DFT results

r2SCAN+rVV10 predicts that a free-standing (111) film of 4 cation layers cut from cubic (Fm-3m) ZrO2 (bare, held to its symmetry) (remark: not checked against measurements; keeps its phase only while its symmetry is held; the k-mesh can miss a band edge) has an E_ea relative to the bulk conduction-band edge (mean of both sides) of 3.28 eV.
r2SCAN+rVV10 gives a free-standing (011) slab of monoclinic (P21/c) Hf₀.₅Zr₀.₅O₂ with 8 cation layers (Hf and Zr in alternate planes, 2×1 cell, bare) (remark: not checked against measurements; the k-mesh can miss a band edge) an E_ea relative to the bulk conduction-band edge (mean of both sides) of 2.05 eV.
HSE06 on r2SCAN+rVV10 geometries predicts that a free-standing (011) slab of monoclinic (P21/c) HfO₂ with 6 cation layers (bare) (remark: not checked against measurements; the k-mesh can miss a band edge) has an E_ea relative to the bulk conduction-band edge (mean of both sides) of 1.36 eV.